Simulation summary

Task: estimate the r2SCAN+rVV10 result for the ilmenite modification of KTaO3 (space group R-3, zero stress) (remark: not checked against measurements; the ilmenite-type cell's phonons weren't tested).
Answer: length of the shortest cell axis 5.428 angstrom, intermediate unit-cell dimension 5.428 angstrom, longest lattice parameter 17.615 angstrom, cell volume divided by the number of formula units 74.91 Å³ and max. displacement from ideal site 0.26 angstrom

Q: What does r2SCAN+rVV10 give for Te-substituted brookite TiO2 (2 Te replacing Ti per 8 formula units) (one quasi-random cell, stress-free, space group Pc) (remark: not checked against measurements; the brookite cell's phonons weren't tested)?
A: The length of the shortest cell axis is 5.389 angstrom, the intermediate unit-cell dimension is 5.493 angstrom, the longest lattice parameter is 9.522 angstrom, the cell volume divided by the number of formula units is 35.23 Å³ and the max. displacement from ideal site is 0.48 angstrom.

Q: What does r2SCAN+rVV10 give for La-doped α-PbO2-type TiO2 (2 La_Ti + 1 V_O per 16 f.u.) (relaxed to zero stress, lowest-energy configuration sampled, SG P1) (remark: not checked against measurements; the α-PbO2-type cell is partly reconstructed; the α-PbO2-type cell's phonons weren't tested)?
A: The length of the shortest cell axis is 4.759 angstrom, the intermediate unit-cell dimension is 5.069 angstrom, the longest lattice parameter is 5.377 angstrom, the cell volume divided by the number of formula units is 32.35 Å³ and the max. displacement from ideal site is 1.11 angstrom.

Q: What does r2SCAN+rVV10 give for anatase TiO2 with 1 Sc for Ti and 1 V for Ti in 8 formula units (lowest arrangement found, stress-free, space group P-42m) (remark: not checked against measurements)?
A: The length of the shortest cell axis is 3.771 angstrom, the intermediate unit-cell dimension is 3.771 angstrom, the longest lattice parameter is 9.653 angstrom, the cell volume divided by the number of formula units is 34.32 Å³ and the max. displacement from ideal site is 0.13 angstrom.